Calculations on H2 adsorbed on MoO$_{2}$(acac)2-exposed amorphous TiO$_{2}$ (4.1 OH·nm⁻²) carrying O-MoO$_{2}$(acac)* from reaction with O-H*, with Hacac released (surface cell area 1.46 nm²) with r²SCAN+rVV10 (remark: one patch of a glass that a learned potential made; the precursor's own reaction is doubtful) yield a nearest-neighbor distance from the molecule's H to surface Ti of 2.63 Å and a Bader net charge of the adsorbate of 0.01 e.
With r²SCAN+rVV10, we obtain for H2 adsorbed on a full inhibitor layer of 1-hexyne (bound by BuCCH → C6H9* + ½ H2; 5.6 per nm²) on clean TiN (100) facet (surface cell area 1.78 nm²) a nearest-neighbor distance from the molecule's H to surface Ti of 2.16 Å, a maximum H–H bond extension Δr/r$_{0}$ in the molecule on adsorption of 3 % and a Bader net charge of the adsorbate of -0.01 e.
Calculations on H2 adsorbed on a full inhibitor layer of aniline (bound by aniline → C6H6N* + H*; 4.5 per nm²) on clean C54-TiSi$_{2}$(001) (surface cell area 1.57 nm²) with r²SCAN+rVV10 (remark: the slab has a lower form) yield a nearest-neighbor distance from the molecule's H to surface Ti of 2.02 Å, a maximum H–H bond extension Δr/r$_{0}$ in the molecule on adsorption of 6 % and a Bader net charge of the adsorbate of -0.06 e.